Within r²SCAN, monoclinic Al<sub>6</sub>AsPS<sub>4</sub> (C2/m, No. 12) (lattice fixed to that of Sc<sub>6</sub>AsPS<sub>4</sub>) is found to have a nearest-neighbor distance averaged over all atoms of 2.543 Å and an average of the 6 shortest interatomic distances from the Al site of 2.643 Å.

cubic ordered Mg<sub>0.25</sub>Zn<sub>0.75</sub>O (P-43m, No. 215) (uniaxially strained by -4.5% along [001], zero transverse strain) was studied in r²SCAN, where its nearest-neighbor distance averaged over all atoms equals 1.937 Å, its min. O–1NN distance equals 1.929 Å and its d<sub>max</sub> from O to its first coordination shell equals 1.951 Å.

tetragonal LaSb₂O₄Cl (P4/mmm) (constrained to the LuSb₂O₄Cl lattice) was studied in r²SCAN, where its nearest-neighbor distance averaged over all atoms equals 2.304 Å and its average of the 8 shortest interatomic distances from the La site equals 2.438 Å.

Within r²SCAN, tetragonal AlP (aluminum phosphide) (P4<sub>2</sub>/mnm, No. 136) ((100) biaxial strain, ε<sub>∥</sub> = +3%, ε<sub>⊥</sub> = 0) is found to have a nearest-neighbor distance averaged over all atoms of 2.413 Å, a min. Al–1NN distance of 2.413 Å and a d<sub>max</sub> from Al to its first coordination shell of 2.437 Å.

Within r²SCAN, tetragonal Pb<sub>3</sub>Sn<sub>2</sub>SeTe<sub>4</sub> (I4mm, No. 107) (uniaxial strain ε = -1.2% along [100]) (remark: doubtful: the cell may not be fully relaxed) is found to have a nearest-neighbor distance averaged over all atoms of 3.053 Å, a min. Sn–1NN distance of 2.841 Å and a d<sub>max</sub> from Sn to its first coordination shell of 3.417 Å.

tetragonal AgZnVO<sub>4</sub> (I-4, No. 82) ((100) biaxial strain, ε<sub>∥</sub> = +1.6%, ε<sub>⊥</sub> = 0) was studied in HSE06, where its nearest-neighbor distance averaged over all atoms equals 1.846 Å, its min. Ag–1NN distance equals 2.434 Å and its d<sub>max</sub> from Ag to its first coordination shell equals 2.441 Å.

tetragonal SiSe<sub>2</sub> (silicon diselenide) (I-42d, No. 122) (lattice fixed to that of GeSe<sub>2</sub>) was studied in PBEsol, where its nearest-neighbor distance averaged over all atoms equals 2.306 Å and its average of the 4 shortest interatomic distances from the Si site equals 2.306 Å.

trigonal ordered MoPtSe<sub>3.5</sub>Te<sub>0.5</sub> (P3m1, No. 156) (lattice fixed to that of Zr<sub>2</sub>Pt<sub>2</sub>Se<sub>7</sub>Te) was studied in r2SCAN+rVV10, where its nearest-neighbor distance averaged over all atoms equals 2.585 Å and its average of the 6 shortest interatomic distances from the Mo site equals 2.614 Å.

Within r²SCAN, orthorhombic ordered Mg<sub>0.75</sub>Cd<sub>0.25</sub>O (Pmmm, No. 47) (uniaxially strained by +1.5% along [100], zero transverse strain) is found to have a nearest-neighbor distance averaged over all atoms of 2.135 Å, a min. Mg–1NN distance of 2.083 Å and a d<sub>max</sub> from Mg to its first coordination shell of 2.241 Å.

Within r²SCAN, rhombohedral Sc₂GaInN₄ (R3m) (constrained to the InGaAl₂N₄ lattice) is found to have a nearest-neighbor distance averaged over all atoms of 1.945 Å and an average of the 4 shortest interatomic distances from the Sc site of 1.988 Å.

Within r²SCAN, tetragonal ZrAgCd<sub>2</sub> (P4/mmm, No. 123) (lattice fixed to that of ZrAgIn<sub>2</sub>) is found to have a nearest-neighbor distance averaged over all atoms of 3.062 Å and an average of the 12 shortest interatomic distances from the Cd site of 3.087 Å.

monoclinic ZnN<sub>6</sub> (C2, No. 5) (uniaxially strained by +3% along [100], zero transverse strain) was studied in r²SCAN, where its nearest-neighbor distance averaged over all atoms equals 1.280 Å, its min. N–1NN distance equals 1.133 Å and its d<sub>max</sub> from N to its first coordination shell equals 1.225 Å.